| Crystal | System | Method | Remark | Average length of the Si–O bonds anchoring the molecules to the surface [Å] | Average total Bader charge of the largest chemisorbed fragment of a molecule [e] | Change in surface dipole moment per simulation cell from the uninhibited surface (positive when its positive end faces outward) [e Å] |
|---|---|---|---|---|---|---|
| amorphous SiO2 with 4.1 OH per 100 Å² of surface | full inhibitor layer of trimethoxy(phenyl)silane (bound by SiPh(OMe)3 + H* → SiC8H11O2* + CH4O), A = 1.45 nm², θ = 2.1 molecules nm⁻² | r²SCAN+rVV10 | one patch of a glass that a learned potential made; the slab has a lower form; this layer may not form | 1.64 | 0.86 | 0.62 |
| Cu native-oxide surrogate, Cu2O(100) with 5.6 bridging OH per square nanometer | inhibitor layer of bis(dimethylamino)dimethylsilane (bound by SiMe2(NMe2)2 + H* → SiC4H12N* + C2H7N), A = 1.43 nm², θ = 0.7 molecules nm⁻² | r²SCAN+rVV10 | - | 1.64 | 0.84 | 0.19 |
| amorphous HfO2 with 6.7 OH per nm² | inhibitor layer of chlorotrimethylsilane (bound by SiMe3Cl + H* → SiC3H9* + HCl), 1.19 nm² cell, 0.8 molecules per nm² | r²SCAN+rVV10 | one patch of a glass that a learned potential made | 1.67 | 0.84 | 0.06 |
| hydroxylated wurtzite ZnO(0001), with 5.6 bridging OH per nm² | inhibitor layer of (dimethylamino)trimethylsilane (bound by SiMe3(NMe2) + H* → SiC3H9* + C2H7N), 1.44 nm² cell, 0.7 molecules per nm² | r²SCAN+rVV10 | this layer may not form | 1.63 | 0.79 | -0.22 |
| amorphous Al2O3 with 7.2 OH per 100 Å² of surface | full inhibitor layer of (tert-butyl)(dimethylamino)dimethylsilane (bound by SiMe2(tBu)(NMe2) + H* → SiC6H15* + C2H7N), A = 1.11 nm², θ = 1.8 molecules nm⁻² | r²SCAN+rVV10 | one patch of a glass that a learned potential made; the slab has a lower form; this layer may not form | 1.64 | 0.83 | -0.04 |
| amorphous Ta2O5 with 4.7 OH per 100 Å² of surface | full inhibitor layer of trimethoxy(propyl)silane (bound by Si(nPr)(OMe)3 + H* → SiC5H13O2* + CH4O), A = 1.27 nm², θ = 1.6 molecules nm⁻² | r²SCAN+rVV10 | one patch of a glass that a learned potential made; the slab has a lower form | 1.62 | 0.87 | -0.06 |
| Ru(0001)-(2×2)-O (0.25 ML, hcp sites) | inhibitor layer of (dimethylamino)trimethylsilane (bound by SiMe3(NMe2) → SiC3H9* + C2H6N*), A = 1.76 nm², θ = 0.6 molecules nm⁻² | r²SCAN+rVV10 | - | 1.70 | 0.84 | 1.00 |
| amorphous TiO2 with 4.1 OH per 100 Å² of surface | inhibitor layer of (dimethylamino)trimethylsilane (bound by SiMe3(NMe2) + H* → SiC3H9* + C2H7N), A = 1.46 nm², θ = 0.7 molecules nm⁻² | r²SCAN+rVV10 | one patch of a glass that a learned potential made | 1.66 | 0.88 | 0.13 |
| native oxide of Co metal (wurtzite CoO(0001) model, 5.7 bridging OH groups per nm²) | full inhibitor layer of (dimethylamino)trimethylsilane (bound by SiMe3(NMe2) + H* → SiC3H9* + C2H7N), A = 1.40 nm², θ = 2.8 molecules nm⁻² | r²SCAN+rVV10 | this layer may not form | 1.64 | 0.79 | 0.59 |